DFT-HSE06 run on rutile SnO2 (space group P42/mnm, no. 136), titanium dopant on a tin site, charge +1, spin 1/2, about C2v symmetry, nucleus: Sn with 6 O at 2.05 to 2.09 Å, 4.83 Å from the atom with the most spin, mean of 4 alike (remark: the isotropic part lacks core polarization) finished: isotropic component of the tin-119 hyperfine tensor = 13.5 MHz, ¹¹⁹Sn dipolar hyperfine coupling T (A∥ = a_iso + 2T) = -0.68 MHz
DD-PBE0 on HSE06 geometries run on α-quartz SiO2 (space group P3221, no. 154), boron dopant on a silicon site adjacent to a tin dopant on a silicon site, charge 0, spin 1/2, about C1 symmetry, nucleus: Sn with 4 O at 1.90 to 1.97 Å, part of the defect, 1.97 Å from the atom with the most spin (remark: the isotropic part lacks core polarization) finished: isotropic component of the tin-119 hyperfine tensor = 223 MHz, ¹¹⁹Sn dipolar hyperfine coupling T (A∥ = a_iso + 2T) = -10.6 MHz